Computed values

At the LAK on r2SCAN geometries level, an O atom (bonded to 2 In and 2 Zn; 3.84 Å from the defect) at an O vacancy (charge 0; the missing O was bonded to 2 In, 1 Ga and 1 Zn; nearest metals Zn at 1.8 Å, Ga at 1.9 Å, In at 2.6 Å, In at 2.6 Å and Ga at 3.3 Å) in a-InGaZnO<sub>4</sub> (low density, 4.75 g/cc) (remark: such values missed their lab check; a learned potential made the glass) shows a NQCC C_Q for ¹⁷O of 2.24 MHz.